Computed values

MeSH adsorbed on bare α-Al2O3(0001), coverage 0.73 per nm², intact
functional: r²SCAN+rVV10
net Bader charge on the adsorbate: 0.03 e
vacuum level shift on adsorption: -0.50 eV